## freestanding (001)-oriented Hf$_{0.5}$Zr$_{0.5}$O$_2$ thin film 4 cation layers thick, cut from the ferroelectric orthorhombic Pca2_1 phase, polar axis c, Hf and Zr in alternate planes, 1×2 cell, with 1 × (O²⁻ added on the positive face and O²⁻ taken off on the negative face) per 53 Å² cell
r2SCAN+rVV10 results
remark: not checked against measurements; it may have no barrier to the lower form; only metastable
mean bond length of O bound to 2 cations (at the polarization's negative face): 2.00 Å
mean Bader charge of O bound to 2 cations (at the polarization's negative face): -1.23 e
mean bond length of O bound to 3 cations (at the polarization's negative face): 2.16 Å
mean Bader charge of O bound to 3 cations (at the polarization's negative face): -1.33 e
mean bond length of O bound to 4 cations (at the polarization's negative face): 2.20 Å
mean Bader charge of O bound to 4 cations (at the polarization's negative face): -1.37 e